{"compound": "In4NPAs2", "space_group": "No. 156", "system": "1 GPa", "method": "r2SCAN", "ΔV/V_0 [%]": -1.396}
{"compound": "PtAu2AgIn2", "space_group": "No. 160", "system": "3 GPa", "method": "r2SCAN", "ΔV/V_0 [%]": -2.846}
{"compound": "Cd3Be5S4Se4", "space_group": "No. 156", "system": "16 GPa", "method": "HSE06", "ΔV/V_0 [%]": -15.70}
{"compound": "Ga2AlN2P", "space_group": "No. 156", "system": "15 GPa", "method": "r2SCAN", "ΔV/V_0 [%]": -8.661}
{"compound": "YbFCl", "space_group": "No. 129", "system": "3 GPa", "method": "HSE06", "ΔV/V_0 [%]": -4.662}
{"compound": "NiCo6Ag", "space_group": "P4/mmm", "system": "at 3 GPa", "method": "r2SCAN", "ΔV/V_0 [%]": -1.577}
{"compound": "Ag2CuIn", "space_group": "No. 156", "system": "12 GPa", "method": "r2SCAN", "ΔV/V_0 [%]": -9.579}
{"compound": "Mn2NiMoO6", "space_group": "No. 146", "system": "8 GPa", "method": "r2SCAN", "remark": "doubtful", "ΔV/V_0 [%]": -3.802}
{"compound": "K2NiF4-type strontium orthostannate", "space_group": "No. 139", "system": "6 GPa", "method": "HSE06", "ΔV/V_0 [%]": -4.255}
{"compound": "Pt2Ni3Pb4", "space_group": "P3m1", "system": "at 9 GPa", "method": "r2SCAN", "ΔV/V_0 [%]": -6.452}
{"compound": "Ti3ZrBi2P2", "space_group": "No. 187", "system": "5 GPa", "method": "r2SCAN", "ΔV/V_0 [%]": -4.051}
{"compound": "Ta2FeSi2", "space_group": "No. 127", "system": "4 GPa", "method": "r2SCAN", "ΔV/V_0 [%]": -1.665}
{"compound": "copper(I) azide", "space_group": "No. 141", "system": "8 GPa", "method": "r2SCAN+rVV10", "ΔV/V_0 [%]": -13.16}
{"compound": "PbGe3Te4", "space_group": "No. 160", "system": "2 GPa", "method": "HSE06", "ΔV/V_0 [%]": -5.882}
{"compound": "FeCoSi", "space_group": "No. 62", "system": "5 GPa", "method": "PBEsol", "remark": "doubtful: the cells may be in different spin or electronic states, so their differences needn't come from the stated change", "ΔV/V_0 [%]": -3.243}
{"compound": "Co2Al3", "space_group": "No. 139", "system": "1.5 GPa", "method": "PBEsol", "ΔV/V_0 [%]": -0.920}